First-principles data

rev-vdW-DF2 gives the transition state for N diffusion into Si/Ti-terminated TiSi(210) (axes b < c < a, 1.0 N atoms/nm², between its most stable site up to 2.15 Å deep and that 2.15 to 4.3 Å deep) a vibrational wavenumber of N in the frozen host (lower of two modes normal to the path) of 534 cm-1 and a vibrational wavenumber of N in the frozen host (upper of two modes normal to the path) of 657 cm-1.
rev-vdW-DF2 predicts that the N adatom on the Al-terminated Al3Ti(110) surface (N at its most stable site, 1.4 atoms/nm²) has a frozen-host frequency of the lowest-lying of the three vibrational modes of the nitrogen atom of 440 cm-1, a N vibrational frequency (second highest of three modes, frozen lattice) of 534 cm-1 and a wavenumber ν̃ of the highest of three localised nitrogen vibrations in a static lattice of 589 cm-1.
rev-vdW-DF2 predicts that atomic nitrogen occupying a subsurface interstice of cobalt/silicon-terminated CoSi(100) (1.3 N atoms/nm², lowest-energy site within 2.15 Å below the surface) has a frozen-host frequency of the lowest-lying of the three vibrational modes of the nitrogen atom of 476 cm-1, a N vibrational frequency (second highest of three modes, frozen lattice) of 588 cm-1 and a wavenumber ν̃ of the highest of three localised nitrogen vibrations in a static lattice of 725 cm-1.